DFT results

- clean tungsten (110) surface, reaction MoF6 → MoF5* + F* at a full inhibitor layer of bis(dimethylamino)dimethylsilane (bound by SiMe2(NMe2)2 → SiC4H12N* + C2H6N*; 1.3 per nm²), 1.48 nm² cell: r2SCAN+rVV10 (remark: an unconfirmed saddle; other bonds change too; the inhibitors move aside, over an unknown barrier) QTAIM charge of the reacting W atom at the transition state 0.27 e, QTAIM charge of the reacting Mo atom at the transition state 1.87 e, QTAIM charge of the reacting F atom at the transition state -0.71 e